Simulation summary

| Formula | Case | Functional | Remark | Result |
|---|---|---|---|---|
| Hf atom dissolved interstitially in amorphous Ti42C17N41 | geometry-optimized from the largest cavities, site average | DFT (r2SCAN) | not checked against measurements; a learned potential made the glass | heat of solution relative to bulk Hf -1.92 eV |
| freestanding (111)-oriented Hf0.5Zr0.5O2 thin film 5 cation layers thick, cut from the ferroelectric orthorhombic Pca2_1 phase | [001] polar axis, Hf and Zr on alternating atomic planes, coverage per 45 Å² of 1 NH2⁻ (positive face) and 1 H⁺ (negative face) | r²SCAN+rVV10 | not checked against measurements | effective coordination number (ECoN) of cation layer 1 from the positive polar face 6.0; effective coordination number (ECoN) of cation layer 2 from the positive polar face 6.7; effective coordination number (ECoN) of cation layer 3 from the positive polar face 6.8; effective coordination number (ECoN) of cation layer 4 from the positive polar face 6.8; effective coordination number (ECoN) of cation layer 5 from the positive polar face 5.9 |